r2SCAN meta-GGA gives Zr migration by the vacancy mechanism in HfB2 (P6/mmm) (on Hf's site, paired with a vacancy of Hf) (remark: not checked against measurements; activation energies built on it missed their lab check) an Em in the (001) plane of 6.65 eV, an Em (3D), upper bound of 9.23 eV and an energy of the highest solute–vacancy exchange transition state above the lowest-energy solute–vacancy pair of 6.56 eV.

RPBE on r²SCAN geometries gives vacancy-mediated migration of cadmium in trigonal V2N (#162) (V-site substitutional–vacancy pair, vacancy also on the V site) (remark: not checked against measurements; activation energies built on it missed their lab check) a barrier to long-range 3D migration of 2.77 eV and an energy of the highest solute–vacancy exchange transition state above the lowest-energy solute–vacancy pair of 1.16 eV.